PdNiGe2 (Pmn21) | PBE | ΔEf -0.29 eV atom⁻¹